HSE06-D3(BJ)//r2SCAN+rVV10 run on amorphous Si₃N₄ surface with 4.3 NH₂ nm⁻² and 4.3 NH nm⁻², reaction Ru(dmbd)(CO)3 → Ru(dmbd)(CO)2* + CO (Ru(dmbd)(CO)3 = tricarbonyl(2,3-dimethylbutadiene)ruthenium), slab cell with a surface area of 1.16 nm² (remark: not checked against measurements; its edge-sharing tetrahedra may be unusually reactive; one patch of a glass that a learned potential made; the slab has a lower form) finished: reaction energy (from the separated reactants to the adsorbed products) = -0.15 eV, reaction energy (from the separated reactants to the separated products) = 0.03 eV, desorption energy of the gaseous product = 0.18 eV
optB88-vdW//rev-vdW-DF2 run on the reaction RhCl* + H* → Rh* + HCl* on Al/Rh-terminated RhAl(110) (remark: this method puts whole depositions too far uphill) finished: reaction energy (each species adsorbed separately) = 1.36 eV
r2SCAN+rVV10//rev-vdW-DF2 run on scission of SiH₂F₂* into SiHF₂* and H* on the (011) face of PtSi terminated by Si (axes b < a < c) (remark: not checked against measurements) finished: reaction energy (each species adsorbed separately) = -1.52 eV
rev-vdW-DF2 run on the reaction AlH(CH3)Cl* → Al(CH3)Cl* + H* on Al-terminated RuAl(100) (remark: this method puts whole depositions too far uphill) finished: reaction energy (each species adsorbed separately) = 0.81 eV
r2SCAN+rVV10//rev-vdW-DF2 run on reaction Sc(Me-amd)2* + H* → Sc(Me-amd)* + HMe-amd* on Al/Sc-terminated Al3Sc(111), HMe-amd: N,N'-dimethylacetamidine, Me-amd: N,N'-dimethylacetamidinate (remark: this method puts whole depositions too far uphill) finished: reaction energy (each species adsorbed separately) = 1.10 eV
ωB97M-V//r2SCAN+rVV10 run on amorphous SiO₂ with 4.1 OH/nm², reaction O-H* + RuCp2 → O-Ru(C5H5)* + CpH (RuCp2 = bis(cyclopentadienyl)ruthenium) at a full inhibitor layer of acetic acid (bound by AcOH + OH* → C2H3O2* + H2O; 3.4 per nm²), slab cell with a surface area of 1.45 nm² (remark: not checked against measurements; one patch of a glass that a learned potential made; the separated products may be too high; the slab has a lower form) finished: reaction energy (from the separated reactants to the separated products) = 2.17 eV
r2SCAN+rVV10//rev-vdW-DF2 run on decomposition of surface-bound AlHCl₂ to surface-bound AlCl₂ and hydrogen adatom on Rh(111) (remark: this method puts whole depositions too far uphill; the slab's lower magnetic state isn't used) finished: reaction energy (each species adsorbed separately) = -0.01 eV
RPBE//r2SCAN+rVV10 run on W(110) (clean surface), reaction HfCp(OMe)3 → HfC8H12O3* + H* + H* (in which further bonds part too; HfCp(OMe)3 = (cyclopentadienyl)trimethoxohafnium), slab cell with a surface area of 1.13 nm² (remark: not checked against measurements; other bonds change too) finished: reaction energy (from the separated reactants to the adsorbed products) = -2.26 eV
optB88-vdW//rev-vdW-DF2 run on reaction Ru(acac)2(CO)* → Ru(acac)(CO)* + acac* on Ru(10-15), acac: acetylacetonate (remark: this method puts whole depositions too far uphill) finished: reaction energy (each species adsorbed separately) = -0.80 eV
optB88-vdW//r2SCAN+rVV10 run on amorphous HfO₂ with 6.7 OH/nm², reaction O-[C4H12NSi]* + Hf(NEtMe)4 → O-Hf(NEtMe)3* + [C4H12NSi]NEtMe (Hf(NEtMe)4 = tetrakis(ethylmethylamido)hafnium) at a full inhibitor layer of bis(dimethylamino)dimethylsilane (bound by SiMe2(NMe2)2 + H* → SiC4H12N* + C2H7N; 1.7 per nm²), less one molecule per cell,, slab cell with a surface area of 1.19 nm² (remark: not checked against measurements; one patch of a glass that a learned potential made) finished: reaction energy (from the separated reactants to the adsorbed products) = -0.81 eV, reaction energy (from the separated reactants to the separated products) = -0.30 eV
RPBE//rev-vdW-DF2 run on the reaction SiH2N(C(CH3)(NCH(CH3)2))(CH(CH3)2)* → SiHN(C(CH3)(NCH(CH3)2))(CH(CH3)2)* + H* on Co/Si-terminated CoSi(100) (remark: not checked against measurements) finished: reaction energy (each species adsorbed separately) = 0.14 eV
RPBE//rev-vdW-DF2 run on CH₂* dissociation to CH* + H* on C/Ir(111) with 3.9 C atoms/nm², lateral cell area: 1.03 nm² (remark: not checked against measurements; an adsorbed state may be short-lived; the layer rearranges into a lower form than its reference; the search may have missed a lower arrangement of the layer) finished: reaction energy (each species adsorbed separately) = -0.35 eV
r2SCAN+rVV10//rev-vdW-DF2 run on the reaction MoO2(CH3)Cl* → MoO2Cl* + CH3* on Mo(110) (remark: this method puts whole depositions too far uphill) finished: reaction energy (each species adsorbed separately) = -0.41 eV
ωB97M-V//r2SCAN+rVV10 run on amorphous WO₃, OH coverage 4.1 nm⁻² (native WOx model), reaction O-H* + HfCl4 → O-HfCl3* + HCl at a full inhibitor layer of (dimethylamino)trimethylsilane (bound by SiMe3(NMe2) + H* → SiC3H9* + C2H7N; 2.7 per nm²), slab cell with a surface area of 1.46 nm² (remark: not checked against measurements; one patch of a glass that a learned potential made) finished: reaction energy (from the separated reactants to the separated products) = 0.81 eV
HSE06-D3(BJ)//r2SCAN+rVV10 run on H-terminated Si(110) (one H per top-layer Si atom), reaction Si-H* + B2H6 → Si-B2H5* + H2, slab cell with a surface area of 1.25 nm² (remark: not checked against measurements) finished: reaction energy (from the separated reactants to the separated products) = 0.06 eV
optB88-vdW//rev-vdW-DF2 run on the reaction HCHO* → HCO* + H* on N/Ti-terminated TiN(100) (remark: not checked against measurements) finished: reaction energy (each species adsorbed separately) = 1.05 eV